AlGaAs2 (aluminum gallium arsenide) (P3m1) (with the lattice vectors of AlGaP2) was studied in GW (G0W0 from LDA), where its calculated band gap equals 1.64 eV.